celestine (SrSO4) [Pnma], (001) surface, ending in O over O and Sr; r²SCAN; Δz of surface O (positive away from the slab center): 0.05 Å
NaBaP3O9 [P2_12_12_1, No. 19], point defect V_O, Wyckoff position 4a at (0.18, 0.69, 0.13), chemical potentials most favourable to the defect; r²SCAN with HSE06 band edges (remark: further charges may be stable); E_form at the VBM (q = +2): -4.07 eV; E_form at the VBM (q = +1): -1.03 eV; E_form at the VBM (q = 0): 1.16 eV